Computed values

With revPBE, we obtain for CdO6PbS2 (Pm, #6) (-0.75% (001) biaxial strain) a hole conductivity effective mass (directional harmonic mean) of 1.681 mₑ. Calculations on ClLaTe (P4/nmm, #129) (uniaxial [110] strain of -3.6%, laterally clamped) with DFT (r2SCAN) yield a hole conductivity effective mass (directional harmonic mean) of 0.522 mₑ, an elastic strain energy of 14.96 meV atom⁻¹ and a σ (uniaxial, tension positive) of -4.789 GPa. Calculations on HgSe2Te2Zn3 (Pmm2, #25) (ε_[100] = +0.5%, uniaxial) with PBEsol+D3(BJ) yield a hole conductivity effective mass (directional harmonic mean) of 0.097 mₑ. Calculations on ScY2AlO6 (R3) with MS2 (remark: doubtful) yield a hole conductivity effective mass (directional harmonic mean) of 1.868 mₑ. Calculations on Mg4GeSnO8 (P2/m) (on the lattice of Mg4HfSnO8) with LDA+U yield a hole conductivity effective mass (directional harmonic mean) of 1.742 mₑ. With DFT (LDA), we obtain for Al2Ga2P3As (Pm) a hole conductivity effective mass (directional harmonic mean) of 0.296 mₑ. With DFT-PBEsol, we obtain for beta-silicon nitride (P6_3/m, #176) (shear strain of +3% between the [11-20] and [1-100] directions) a hole conductivity effective mass (directional harmonic mean) of 1.015 mₑ, an elastic strain energy of 3.228 meV atom⁻¹ and a stress in shear of 3.300 GPa. Calculations on lithium gallate (P4/mmm, #123) (ε_[001] = +1.6%, uniaxial) with PBEsol+D3(BJ) yield a hole conductivity effective mass (directional harmonic mean) of 1.162 mₑ, an elastic strain energy of 3.276 meV atom⁻¹ and a σ (uniaxial, tension positive) of 7.880 GPa. Calculations on KLaO6Ti2 (Amm2, #38) with DFT-PBE (remark: doubtful) yield a hole conductivity effective mass (directional harmonic mean) of 1.349 mₑ. With DFT-PBEsol, we obtain for silica (Cc, #9) (at 6 gigapascals) (remark: doubtful) a hole conductivity effective mass (directional harmonic mean) of 3.040 mₑ. With DFT (r2SCAN), we obtain for Bi3LaO8 (Cm, #8) (remark: doubtful: the result may have an error that comes from the set-up or the analysis) a hole conductivity effective mass (directional harmonic mean) of 2.805 mₑ. Calculations on Cd2O6SiTi (Fm-3m, #225) with r2SCAN+D3(BJ) yield a hole conductivity effective mass (directional harmonic mean) of 1.369 mₑ, a G_VRH of 113.8 GPa, an isotropic Young's modulus in the Voigt–Reuss–Hill (VRH) scheme of 294.0 GPa, a C11 of 362.9 GPa and a C12 of 171.5 GPa. With LAK, we obtain for B2Te5 (I4/m, #87) a hole conductivity effective mass (directional harmonic mean) of 0.384 mₑ. Calculations on Al2AsSb (F-43m, #216) with DFT (LDA) yield a hole conductivity effective mass (directional harmonic mean) of 0.182 mₑ. Calculations on BiKO2 (R-3m, #166) (in the unit cell of RbBiO2) with revPBE+D3(BJ) yield a hole conductivity effective mass (directional harmonic mean) of 2.778 mₑ. With DFT (LDA), we obtain for cesium antimonide (Fm-3m, #225) (at 2 gigapascals) a hole conductivity effective mass (directional harmonic mean) of 0.487 mₑ. With DFT-PBE, we obtain for HfO5W (Pmn2_1, #31) (remark: doubtful) a hole conductivity effective mass (directional harmonic mean) of 4.080 mₑ. With DFT-PBE, we obtain for ferric titanate (Cmc2_1, #36) (ε_[100] = -3%, uniaxial) a hole conductivity effective mass (directional harmonic mean) of 1.334 mₑ, a maximum site-projected spin moment of 3.868 Bohr magnetons, an elastic strain energy of 5.024 meV atom⁻¹ and a σ (uniaxial, tension positive) of -4.447 GPa. With DFT-PBEsol, we obtain for Mg5S4Se (Cm) (remark: doubtful) a hole conductivity effective mass (directional harmonic mean) of 0.944 mₑ. With MS2, we obtain for wurtzite zinc selenide (P6_3mc, #186) (-0.75% (0001) biaxial strain) a hole conductivity effective mass (directional harmonic mean) of 0.315 mₑ, an elastic strain energy of 1.201 meV atom⁻¹ and an average in-plane normal stress (+ tensile, − compressive) of -1.013 GPa. As measured, unstrained ZnSe (zincblende, F-43m) has a hole mass of 0.6 m_e. With DFT (LDA), we obtain for TiSi3C4 (P3m1) (-4.5% uniaxial strain along [11-20], other dimensions held) a hole conductivity effective mass (directional harmonic mean) of 0.803 mₑ, an elastic strain energy of 31.67 meV atom⁻¹ and a σ (uniaxial, tension positive) of -21.62 GPa. Calculations on MoSeTe (P-6m2, #187) (+1.5% (0001) biaxial strain) with DFT (LDA) yield a hole conductivity effective mass (directional harmonic mean) of 0.908 mₑ. With PBE+D3(BJ), we obtain for S3SeW2 (R3m, #160) a hole conductivity effective mass (directional harmonic mean) of 0.672 mₑ. Calculations on Bi3GeSbTe7 (P3m1, #156) with rev-vdW-DF2 yield a hole conductivity effective mass (directional harmonic mean) of 0.070 mₑ. Calculations on FeAsS (P21/c) with DFT-PBE (remark: doubtful) yield a hole conductivity effective mass (directional harmonic mean) of 1.541 mₑ. With DFT (r2SCAN), we obtain for Al2GaIn3N6 (Cm, #8) (-2.4% (001) biaxial strain) a hole conductivity effective mass (directional harmonic mean) of 0.470 mₑ. With DFT-PBEsol, we obtain for CuTaS3 (Pnma) (-1% biaxial strain in the (001) plane) (remark: doubtful: the gap is so narrow that the bands may be inverted) a hole conductivity effective mass (directional harmonic mean) of 1.319 mₑ. With DFT-PBE, we obtain for MgTe2Zn (P3m1, #156) a hole conductivity effective mass (directional harmonic mean) of 0.283 mₑ. Calculations on Ge2BiSbTe5 (R3m) with DFT (LDA) (remark: doubtful: the gap is so narrow that the bands may be inverted) yield a hole conductivity effective mass (directional harmonic mean) of 0.125 mₑ. With AM05, we obtain for H2NbO6Sb (R-3, #148) a hole conductivity effective mass (directional harmonic mean) of 1.054 mₑ. Calculations on AlGaIn2N8Sc4 (Cm, #8) (ε_[010] = +1.5%, uniaxial) with DFT-PBEsol yield a hole conductivity effective mass (directional harmonic mean) of 0.559 mₑ, an elastic strain energy of 2.439 meV atom⁻¹ and a σ (uniaxial, tension positive) of 4.896 GPa. Calculations on La2LuTaO7 (Cmmm) with DFT-PBE (remark: doubtful) yield a hole conductivity effective mass (directional harmonic mean) of 2.148 mₑ.